Calculated properties

[r2SCAN ΔSCF] amorphous In-Zn oxide (In:Zn = 1:5), Zn atom (with a share of the trapped electrons; neighbours O at 1.90, 2.10 and 2.14 Å; nearest metal Zn at 2.44 Å; 2.01 Å from the defect) at an O vacancy (charge 0; the missing O was bonded to 1 In and 3 Zn; nearest metals Zn at 1.5 Å, Zn at 2.0 Å, Zn at 2.4 Å, In at 2.5 Å and Zn at 3.1 Å) (remark: not checked against measurements; a learned potential made the glass): core-level Zn 2p binding-energy shift (relative to its element's mean in the defect-free film) = -0.03 eV